According to CCSD(T)//ωB97X-D3(BJ), gaseous NH (name: imidogen) (remark: a ground state's spin is unsure; spin-contaminated) has an adiabatic ionisation potential (AIP) of 13.49 eV.
At the CCSD(T)//ωB97X-D3(BJ) level, gaseous B2(OH)4 (name: tetrahydroxydiboron) (remark: the ion is at best metastable) shows an adiabatic ionisation potential (AIP) of 9.61 eV.
According to r2SCAN-D4//ωB97X-D3(BJ), gaseous ScCl (name: scandium monochloride) (remark: not checked against measurements; a ground state's spin is unsure) has an adiabatic ionisation potential (AIP) of 6.50 eV, an E(neutral) − E(anion) with both at the neutral equilibrium geometry of 0.94 eV and an AEA of 1.02 eV.
According to CCSD(T)//ωB97X-D3(BJ), gaseous CH2F (name: fluoromethyl radical) has an adiabatic ionisation potential (AIP) of 8.99 eV and an AEA of 0.19 eV.